Simulation summary

SiC (space group P3m1), +1.5% biaxial strain in the (0001) plane; DFT-PBEsol; bulk modulus K: 186 GPa [expt.: unstrained SiC (phase not stated): bulk modulus 213 GPa (ceramic)]
CsCl-type PbLi; DFT-PBEsol; bulk modulus K: 36 GPa